| Compound | Case | Theory | Remark | Result |
|---|---|---|---|---|
| near-interfacial V_O defect with one S atom added, a-Al2O3 on a-InGaZnO4 | 0.7 Å into the amorphous InGaZnO4 from interface 2 | HSE06 | one site in one model | net spin moment (charge state +3) 1 μB; length of the S atom's shortest bond, to O (charge state +3) 1.596 Å; intrinsic atomic orbital (IAO) charge of the S atom (charge state +3) 0.47 e; largest Hirshfeld spin of one atom, on S (charge state +3) 0.58 μB |
| Al-for-Se substitution in a freestanding 2H-phase MoSe2 monolayer | - | HSE06 | the spin is unsure; such sites, shapes and spins missed their lab check | net spin moment (charge 0) 3 μB |
| an adatom of Fe on free-standing monolayer 2H-MoS2 | - | HSE06 | such sites, shapes and spins missed their lab check | net spin moment (charge +2) 4 μB; distance from the Fe atom to its nearest neighbour, S (charge +2) 2.31 Å; height of the Fe atom above the sheet's outer atomic plane (charge +2) 1.38 Å; Bader charge of the Fe atom (charge +2) 1.16 e; net spin moment (charge +1) 3 μB; distance from the Fe atom to its nearest neighbour, S (charge +1) 2.31 Å |
| oxygen vacancy near the interface of silicon (001) with Si4O5N2 | 4.3 Å into the amorphous Si4O5N2 from interface 1, at a site bonded to 2 Si | HSE06 | one site in one model | net spin moment (charge state +2) 0.00 μB; shortest distance across the vacancy, Si-Si (charge state +2) 4.57 Å |
| one S atom on free-standing monolayer h-BN with a single N vacancy | the relaxed defect's two sides differ, and one is called the upper, at the transition state for passing through | rev-vdW-DF2 on r2SCAN+rVV10 geometries | - | net spin moment 1 μB |
| pristine free-standing h-BN monolayer with one Br atom on its surface | where it lands | RPBE-D3(0) on r2SCAN+rVV10 geometries | - | net spin moment 1 μB |
| Ge_B–V_N complex in free-standing monolayer h-BN | - | HSE06 | such sites, shapes and spins missed their lab check | net spin moment (charge 0) 0.0 μB; distance from the Ge atom to its nearest neighbour, N (charge 0) 1.88 Å; Bader charge of the Ge atom (charge 0) 1.08 e; net spin moment (charge -1) 1 μB; distance from the Ge atom to its nearest neighbour, N (charge -1) 1.92 Å; Bader charge of the Ge atom (charge -1) 0.88 e |
| Sb on Sn's site in free-standing monolayer SnS (puckered) | - | HSE06 | such sites, shapes and spins missed their lab check | net spin moment (charge -1) 0.0 μB; distance from the Sb atom to its nearest neighbour, S (charge -1) 2.46 Å; Bader charge of the Sb atom (charge -1) 0.63 e; net spin moment (charge -2) 1 μB; distance from the Sb atom to its nearest neighbour, S (charge -2) 2.45 Å; Bader charge of the Sb atom (charge -2) 0.25 e |
| near-interface O vacancy with added NH, for a-HfO2 on a-In2O3 | 2.0 Å into the amorphous HfO2 from interface 1 | HSE06 | one site in one model; the passivant doesn't stay bonded at the defect | net spin moment (charge state +4) 2 μB; largest Hirshfeld spin of one atom, on N (charge state +4) 1.05 μB |
| H interstitial at SiO2/4H-SiC interfaces on the two polar faces | 4.1 Å into the amorphous SiO2 from interface 2, the C face, (000-1), of 4H-SiC against SiO2, bonded to 1 O at charge +1, bonded to 1 Si at charge -1 | HSE06 | one site in one model | net spin moment (charge state -1) 0.00 μB; length of the H atom's shortest bond, to Si (charge state -1) 1.504 Å; intrinsic atomic orbital (IAO) charge of the H atom (charge state -1) -0.26 e |
| Ge vacancy close to the interface of a Si0.75Ge0.25 epilayer pseudomorphically strained to Si(001) | 0.7 Å into the Si0.75Ge0.25 from interface 1, at a site bonded to 4 Si | HSE06 | one site in one model; the defect moves or rebonds away from this site | net spin moment (charge state -1) 1 μB; shortest distance across the vacancy, Si-Si (charge state -1) 2.37 Å; largest Hirshfeld spin of one atom, on Si (charge state -1) 0.29 μB |
| an As dangling bond (backed by one Al, one Ga and one In) near the interface of Al2O3 on As-terminated In0.5Ga0.5As(001) | 1.1 Å into the In0.5Ga0.5As from interface 1, the upper As-terminated (001) face of In0.5Ga0.5As against Al2O3 | HSE06 | one site in one model | net spin moment (charge state 0) 1 μB; length of the As atom's shortest bond, to Al (charge state 0) 2.427 Å; intrinsic atomic orbital (IAO) charge of the As atom (charge state 0) -0.21 e; largest Hirshfeld spin of one atom, on As (charge state 0) 0.42 μB |
| V_O defect in the interface region of a-Al2O3 on a-InGa3Zn2O8 | 1.2 Å into the amorphous Al2O3 from interface 2, at a site bonded to 3 Al | HSE06 | one site in one model | net spin moment (charge state +2) 0.00 μB; shortest distance across the vacancy, Al-Al (charge state +2) 4.55 Å |
| P on Se's site beside a vacancy of Se across the layer in free-standing monolayer 2H-WSe2 | - | HSE06 | such sites, shapes and spins missed their lab check | net spin moment (charge -1) 0.0 μB; distance from the P atom to its nearest neighbour, W (charge -1) 2.41 Å; Bader charge of the P atom (charge -1) -0.62 e |
| interstitial H atom close to the interface of amorphous HfO2 with single-layer MoS2 | 0.3 Å into the monolayer MoS2 from interface 1, bonded to 1 O at charge +1, bonded to 1 Hf at charge -1 | HSE06+D3(BJ) | one site in one model | net spin moment (charge state 0) 1 μB; length of the H atom's shortest bond, to S (charge state 0) 1.376 Å; intrinsic atomic orbital (IAO) charge of the H atom (charge state 0) 0.10 e; largest Hirshfeld spin of one atom, on Mo (charge state 0) 0.65 μB |
| Si vacancy near the SiO2/Si(110) interface | 1.0 Å into the Si from interface 1, at a site bonded to 1 O + 3 Si | HSE06 | one site in one model | net spin moment (charge state -1) 1 μB; shortest distance across the vacancy, O-Si (charge state -1) 1.67 Å; largest Hirshfeld spin of one atom, on Si (charge state -1) 0.43 μB |